Computed values

According to RPBE on r2SCAN geometries, vanadium diffusion via vacancies in RhAl (space group Pm3̄m, #221) (occupying the Rh lattice site, associated with a missing Rh atom) (remark: the same calculation in r2SCAN missed its lab check; an upper bound) has an activation energy of diffusion at a fixed vacancy concentration of 3.15 eV.

At the PBEsol on r2SCAN geometries level, Sc diffusion via vacancies in TiSi₂ (space group Fddd, #70) (occupying the Ti lattice site, associated with a missing Ti atom, lattice constants in the order c > b > a) (remark: the same calculation in r2SCAN missed its lab check; an upper bound) shows an activation energy of diffusion at a fixed vacancy concentration of 3.85 eV.

According to optB86b-vdW on r2SCAN geometries, Be diffusion via vacancies in Ni₃Si (space group Pm3̄m, #221) (occupying the Ni lattice site, associated with a missing Ni atom) (remark: the same calculation in r2SCAN missed its lab check; an upper bound) has an activation energy of diffusion at a fixed vacancy concentration of 0.92 eV.

According to PBEsol on r2SCAN geometries, Na diffusion via vacancies in V₂AlC (space group P6₃/mmc, #194) (occupying the Al lattice site, associated with a missing Al atom) (remark: the same calculation in r2SCAN missed its lab check) has an activation energy of diffusion at a fixed vacancy concentration of 0.86 eV.

According to optB86b-vdW on r2SCAN geometries, Au diffusion via vacancies in Pd₂Si (space group P6̄2m, #189) (occupying the Pd lattice site, associated with a missing Pd atom) (remark: the same calculation in r2SCAN missed its lab check) has an activation energy of diffusion at a fixed vacancy concentration of 0.98 eV.

At the r2SCAN meta-GGA level, Ca diffusion via vacancies in WC (space group P6̄m2, #187) (occupying the W lattice site, associated with a missing W atom) (remark: this method missed its lab check; may not be converged with the cell's size) shows an activation energy of diffusion at a fixed vacancy concentration of 2.87 eV.

At the PBEsol on r2SCAN geometries level, Os diffusion via vacancies in AuAl₂ (space group Fm3̄m, #225) (occupying the Al lattice site, associated with a missing Al atom) (remark: the same calculation in r2SCAN missed its lab check) shows an activation energy of diffusion at a fixed vacancy concentration of 0.81 eV.

At the PBEsol on r2SCAN geometries level, Na migration by the vacancy mechanism in RuSi (space group Pm-3m) (on Ru's site, paired with a vacancy of Ru) (remark: the same calculation in r2SCAN missed its lab check; an upper bound; sensitive to the numerical settings) shows an activation energy of diffusion at a fixed vacancy concentration of 3.48 eV.

At the PBEsol on r2SCAN geometries level, Cd diffusion via vacancies in Ti₅Si₃ (space group P6₃/mcm, #193) (occupying the Ti lattice site, associated with a missing Ti atom) (remark: the same calculation in r2SCAN missed its lab check; an upper bound) shows an activation energy of diffusion at a fixed vacancy concentration of 2.48 eV.

According to RPBE on r2SCAN geometries, Co diffusion via vacancies in Ni₂Al₃ (space group P3̄m1, #164) (occupying the Al lattice site, associated with a missing Al atom) (remark: the same calculation in r2SCAN missed its lab check; an upper bound) has an activation energy of diffusion at a fixed vacancy concentration of 0.72 eV.

At the PBEsol on r2SCAN geometries level, Mn diffusion via vacancies in ZrC (space group Fm3̄m, #225) (occupying the Zr lattice site, associated with a missing Zr atom) (remark: the same calculation in r2SCAN missed its lab check; a lower path may be missing) shows an activation energy of diffusion at a fixed vacancy concentration of 3.30 eV.

According to RPBE on r2SCAN geometries, Fe migration by the vacancy mechanism in Ti2AlN (space group P63/mmc) (on Al's site, paired with a vacancy of Al) (remark: the same calculation in r2SCAN missed its lab check) has an activation energy of diffusion at a fixed vacancy concentration of 0.79 eV.

According to PBEsol on r2SCAN geometries, Na migration by the vacancy mechanism in RuTi (space group Pm-3m) (on Ti's site, paired with a vacancy of Ti) (remark: the same calculation in r2SCAN missed its lab check; may not be converged with the cell's size; an upper bound) has an activation energy of diffusion at a fixed vacancy concentration of 3.06 eV.

At the RPBE on r2SCAN geometries level, Zr diffusion via vacancies in OsAl (space group Pm3̄m, #221) (starting from Zr_Os + V_Os, lowest-energy pair with Zr moved to the Al site) (remark: the same calculation in r2SCAN missed its lab check; an upper bound) shows an activation energy of diffusion at a fixed vacancy concentration of 2.68 eV.

At the r2SCAN meta-GGA level, Os diffusion via vacancies in Mo₃Si (space group Pm3̄n, #223) (occupying the Mo lattice site, associated with a missing Mo atom) (remark: this method missed its lab check; an upper bound) shows an activation energy of diffusion at a fixed vacancy concentration of 2.61 eV.

According to r2SCAN meta-GGA, Be migration by the vacancy mechanism in WSi2 (space group I4/mmm) (on Si's site, paired with a vacancy of Si) (remark: this method missed its lab check; may not be converged with the cell's size) has an activation energy of diffusion at a fixed vacancy concentration of 1.14 eV.

According to r2SCAN meta-GGA, Co migration by the vacancy mechanism in PtAl2 (space group Fm-3m) (on Al's site, paired with a vacancy of Al) (remark: this method missed its lab check) has an activation energy of diffusion at a fixed vacancy concentration of 0.87 eV.

According to RPBE on r2SCAN geometries, Mn diffusion via vacancies in Ni₂Si (space group Pnma, #62) (replacing nickel, paired with a nickel vacancy, b the shortest and c the longest axis) (remark: the same calculation in r2SCAN missed its lab check) has an activation energy of diffusion at a fixed vacancy concentration of 1.15 eV.

According to RPBE on r2SCAN geometries, Mn diffusion via vacancies in TaB₂ (space group P6/mmm, #191) (occupying the Ta lattice site, associated with a missing Ta atom) (remark: the same calculation in r2SCAN missed its lab check; an upper bound) has an activation energy of diffusion at a fixed vacancy concentration of 4.93 eV.

According to r2SCAN meta-GGA, Fe diffusion via vacancies in Nb₄N₃ (space group I4/mmm, #139) (occupying the Nb lattice site, associated with a missing Nb atom) (remark: this method missed its lab check) has an activation energy of diffusion at a fixed vacancy concentration of 3.34 eV.

At the optB86b-vdW on r2SCAN geometries level, La migration by the vacancy mechanism in Ta2AlC (space group P63/mmc) (on Al's site, paired with a vacancy of Al) (remark: the same calculation in r2SCAN missed its lab check; an upper bound) shows an activation energy of diffusion at a fixed vacancy concentration of 0.19 eV.